DFT results

compound, space group, theory, result
MgMn2C, P6_3/mmc, DFT-r2SCAN, width of hyperbolic range 0.00 eV; mean interband ε2 from 800 to 2500 nm 35
Y4CoAl, C2/c, DFT-r2SCAN, mean Bader basin volume (Y) 21.9 Å³; mean Bader basin volume (Co) 28.4 Å³; mean Bader basin volume (Al) 42.7 Å³
RbLaBeSe3, Cmcm, r²SCAN+rVV10, mean Bader basin volume (Rb) 28.8 Å³; mean Bader basin volume (La) 21.7 Å³; mean Bader basin volume (Be) 2.9 Å³; mean Bader basin volume (Se) 41.3 Å³
LaNiCuGa2, P4/nmm, DFT-r2SCAN, nearest neighbours (Ni–Ga) 2.39 Å; nearest neighbours (Cu–Ga) 2.49 Å; nearest neighbours (La–Ga) 3.24 Å